First-principles data

compound, space group, functional, result
BaHfGe₂O₇, C2, r2SCAN meta-GGA, "rms displacement at 298 K (Ba, a) 0.084 Å; rms displacement at 298 K (Ba, b) 0.077 Å; rms displacement at 298 K (Ba, c) 0.108 Å; rms displacement at 298 K (Hf, a) 0.061 Å; rms displacement at 298 K (Hf, b) 0.064 Å; rms displacement at 298 K (Hf, c) 0.065 Å"
PtSi₃As₂, P1, r2SCAN meta-GGA, "rms displacement at 298 K (Pt, a) 0.059 Å; rms displacement at 298 K (Pt, b) 0.059 Å; rms displacement at 298 K (Pt, c) 0.059 Å; rms displacement at 298 K (Si, a) 0.071 Å; rms displacement at 298 K (Si, b) 0.069 Å; rms displacement at 298 K (Si, c) 0.071 Å"
CuIn₂SeS₃, P1, r2SCAN meta-GGA, "rms displacement at 298 K (Cu, a) 0.127 Å; rms displacement at 298 K (Cu, b) 0.144 Å; rms displacement at 298 K (Cu, c) 0.131 Å; rms displacement at 298 K (In, a) 0.127 Å; rms displacement at 298 K (In, b) 0.131 Å; rms displacement at 298 K (In, c) 0.121 Å"
MgHg₂Te₃, Cc, r²SCAN+rVV10, "rms displacement at 298 K (Mg, a) 0.155 Å; rms displacement at 298 K (Mg, b) 0.153 Å; rms displacement at 298 K (Mg, c) 0.155 Å; rms displacement at 298 K (Hg, a) 0.202 Å; rms displacement at 298 K (Hg, b) 0.202 Å; rms displacement at 298 K (Hg, c) 0.202 Å"
CdSnAsP, I2₁2₁2₁, r²SCAN+rVV10, "rms displacement at 298 K (Cd, a) 0.127 Å; rms displacement at 298 K (Cd, b) 0.124 Å; rms displacement at 298 K (Cd, c) 0.129 Å; rms displacement at 298 K (Sn, a) 0.103 Å; rms displacement at 298 K (Sn, b) 0.101 Å; rms displacement at 298 K (Sn, c) 0.097 Å"
Pr3AsS5Cl2, Cc, r2SCAN meta-GGA, "rms displacement at 298 K (Pr, a) 0.099 Å; rms displacement at 298 K (Pr, b) 0.095 Å; rms displacement at 298 K (Pr, c) 0.091 Å; rms displacement at 298 K (As, a) 0.101 Å; rms displacement at 298 K (As, b) 0.094 Å; rms displacement at 298 K (As, c) 0.094 Å"
AgZnPS₄, I4̄, r2SCAN meta-GGA, "rms displacement at 298 K (S, c) 0.130 Å; rms displacement at 298 K (S, perpendicular to c) 0.112 Å"
NbOF₃, Cmcm, r²SCAN+rVV10, "rms displacement at 298 K (Nb, a) 0.094 Å; rms displacement at 298 K (Nb, b) 0.063 Å; rms displacement at 298 K (Nb, c) 0.064 Å; rms displacement at 298 K (O, a) 0.120 Å; rms displacement at 298 K (O, b) 0.092 Å; rms displacement at 298 K (O, c) 0.083 Å"